## C4Mo2TiZr (C2/m)
SevenNet-l3i5 (machine-learned potential) results
enthalpy of formation: -0.45 eV per atom